{"compound": "amorphous InGaZnO4 (cooled at 3 K/ps)", "system": "In atom (bonded to 5 O at 2.10 to 2.35 Å), defect-free, quenched sample 7", "method": "r2SCAN with semicore states", "remark": "such values missed their lab check, which had only other elements; a learned potential made the glass; the sign means little, as η is near 1", "¹¹⁵In quadrupole coupling C_Q (eQV_zz/h) [MHz]": 167}
{"compound": "amorphous 5:1:3 indium-gallium-zinc oxide", "system": "In atom (bonded to 5 O at 2.03 to 2.24 Å), defect-free, quenched sample 3", "method": "r2SCAN with semicore states", "remark": "such values missed their lab check, which had only other elements; a learned potential made the glass", "¹¹⁵In quadrupole coupling C_Q (eQV_zz/h) [MHz]": -168}
{"compound": "amorphous In-Ga-Zn oxide (In:Ga:Zn = 1:1:2)", "system": "In atom (bonded to 7 O at 2.12 to 2.52 Å), defect-free, quenched sample 5", "method": "LAK on r2SCAN geometries", "remark": "such values missed their lab check, which had only other elements; a learned potential made the glass", "¹¹⁵In quadrupole coupling C_Q (eQV_zz/h) [MHz]": -114}